| compound | symmetry | case | functional | AMSET peak σS² along the most favorable axis divided by σS² along the least favorable axis at equal p-type doping and 600 K | p-type zT_max at 600 K for an assumed κ<sub>lat</sub> | deformation potential constant for holes [eV] | AMSET input high-frequency relative permittivity |
|---|---|---|---|---|---|---|---|
| YRhTe | F-43m | temperature: 600, carriers: holes, doping: 19 | r²SCAN | 1.0 | 0.94 | 1.3 | 14.8 |